Computed values

Q: What does Boltzmann transport with scattering in proportion to the density of states (r2SCAN's bands fitted to HSE06's, with spin-orbit coupling) give for Cu3Au3Ta2Te8 (space group R3m) (temperature: 900, bands: hse06, doping: 19)?
A: The Seebeck coefficient with 10¹⁹ electrons per cm³ at 900 K, with scattering in proportion to the density of states is -498 μV/K and the Seebeck coefficient with 10¹⁹ holes per cm³ at 900 K, with scattering in proportion to the density of states is 327 μV/K.

Task: estimate the Boltzmann transport with scattering in proportion to the density of states (r2SCAN's bands fitted to HSE06's, with spin-orbit coupling) result for Au₃NbTe₄ (space group P-43m) (temperature: 900, bands: hse06, doping: 19).
Answer: Seebeck coefficient with 10¹⁹ electrons per cm³ at 900 K, with scattering in proportion to the density of states -606 μV/K and Seebeck coefficient with 10¹⁹ holes per cm³ at 900 K, with scattering in proportion to the density of states 302 μV/K

Q: What does Boltzmann transport with scattering in proportion to the density of states (r2SCAN's bands fitted to HSE06's, without spin-orbit coupling) give for YCuTe₂ (space group P3m1) (temperature: 900, bands: hse06, doping: 19)?
A: The Seebeck coefficient with 10¹⁹ electrons per cm³ at 900 K, with scattering in proportion to the density of states is -487 μV/K and the Seebeck coefficient with 10¹⁹ holes per cm³ at 900 K, with scattering in proportion to the density of states is 373 μV/K.